First-principles data

Q: What does r²SCAN give for lanthanum hafnium germanide (LaHfGe3) (P63/mmc)?
A: The rigidity modulus is 62.2 GPa, the Young's modulus (Y) is 154 GPa, the Poisson's ratio is 0.23, the ρ_calc is 8.12 g cm⁻³, the inverse volume compressibility is 95.9 GPa and the elastic anisotropy (universal index) is 0.05.